We ran DFT-HSE06 on CaTm2Ge4O12 [#67] (remark: 4f moments left out) and found that its magnetic moment is 0.00 μB/atom.
We ran DFT-r2SCAN on Hf2Ni3Cu4 [#12] and found that its magnetic moment is 0.00 μB/atom.